| Crystal | Symmetry | Method | Result |
|---|---|---|---|
| Cu2P | Fm-3m | DFT (r2SCAN) | product of λ and the phonons' mean square energy in r2SCAN 178 meV²; logarithmic mean energy of the phonons that couple 19.1 meV |
| LiAg2Al | Fm-3m | DFT (r2SCAN) | product of λ and the phonons' mean square energy in r2SCAN 152 meV²; logarithmic mean energy of the phonons that couple in r2SCAN 15.5 meV |
| KCu$_{4}$Se$_{3}$ | P4/mmm | DFT (r2SCAN) | product of λ and the phonons' mean square energy in r2SCAN 35 meV²; logarithmic mean energy of the phonons that couple in r2SCAN 6.9 meV |
| D023 HfAl$_{3}$ | I4/mmm | DFT (r2SCAN) | product of λ and the phonons' mean square energy in r2SCAN 176 meV²; logarithmic mean energy of the phonons that couple 23.0 meV |
| Y$_{2}$SiS | I4$_{1}$/amd | DFT (r2SCAN) | product of λ and the phonons' mean square energy in r2SCAN 104 meV²; logarithmic mean energy of the phonons that couple 25.2 meV |
| Na$_{2}$PdH$_{5}$ | P4/mmm | DFT (r2SCAN) | product of λ and the phonons' mean square energy in r2SCAN 3233 meV²; logarithmic mean energy of the phonons that couple in r2SCAN 73.8 meV |
| Ca4Rh3H12 | Im-3m | DFT (r2SCAN) | product of λ and the phonons' mean square energy in r2SCAN 2012 meV²; logarithmic mean energy of the phonons that couple in r2SCAN 63.8 meV |
| Y$_{2}$GeSi$_{2}$ | Immm | DFT (r2SCAN) | product of λ and the phonons' mean square energy in r2SCAN 141 meV²; logarithmic mean energy of the phonons that couple in r2SCAN 13.7 meV |